First-principles data

Mg4Pt5Sb4 (space group R3m) by r2SCAN → cell volume per atom 19.8 Å³ per atom